DFT results

| Compound | Case | Method | Remark | Result |
|---|---|---|---|---|
| bcc Mo Σ3 (112)[1$\bar{1}$0] symmetric tilt grain boundary containing Be solute | one impurity atom per 0.73 nm² | GGA-PBEsol | only its sign in r2SCAN was checked against measurements | Rice-Wang change in cleavage work per impurity atom (negative when embrittling), impurity at its minimum-energy site on either cleaved surface -0.79 eV |
| Ge substituting for Al at the Σ3 (111)[1-10] symmetric tilt grain boundary in CsCl-type RhAl | one solute atom per 0.61 nm² | GGA-PBEsol | not checked against measurements; the fracture surfaces are metastable | Rice-Wang change in cleavage work per impurity atom (negative when embrittling), impurity at its minimum-energy site on either cleaved surface -0.98 eV |
| bismuth at the Σ7 (111) twist boundary in face-centered cubic copper | one impurity atom per 1.16 nm² | r2SCAN meta-GGA | only its sign was checked against measurements | Rice-Wang change in cleavage work per impurity atom (negative when embrittling), impurity at its minimum-energy site on either cleaved surface -2.25 eV; ΔW$_{sep}$ per unit area with the solute on its preferred fracture surface, at the most stable site -0.31 J/m² |